LiNbCoAl (#129) was studied in r2SCAN meta-GGA, where its electronic DOS in a window of about ±0.4 eV centered on the Fermi energy equals 0.658 states/eV per atom.
TiNbC (#160) (in the unit cell of HfTiC) was studied in DFT (PBEsol), where its electronic DOS in a window of about ±0.4 eV centered on the Fermi energy equals 0.859 states/eV per atom.
ZrMnRh₂ (#123) was studied in MS-B86bl, where its electronic DOS in a window of about ±0.4 eV centered on the Fermi energy equals 0.339 states/eV per atom and its maximum atom-resolved spin moment equals 3.966 μ_B.
WCr₂PtC (#123) (biaxial ε_∥ = +1%, (001) plane) was studied in HISS, where its electronic DOS in a window of about ±0.4 eV centered on the Fermi energy equals 0.311 states/eV per atom, its spin polarisation in the vicinity of the Fermi level equals 17.62 % and its maximum atom-resolved spin moment equals 2.644 μ_B.